## elemental cadmium in Fm-3m
PBEsol results
C11: 81.45 GPa
C12: 45.62 GPa
C44: -3.24 GPa
frequency of the highest optical mode at Γ in the computed cell: 121.8 cm-1

## NaAsCO in R3m
SevenNet-l3i5 (machine-learned potential) results
remark: doubtful: the cell is unstable against strain in DFT
C11: 6.43 GPa
C12: 5.71 GPa
C13: 7.17 GPa
C33: 24.33 GPa
C44: 1.06 GPa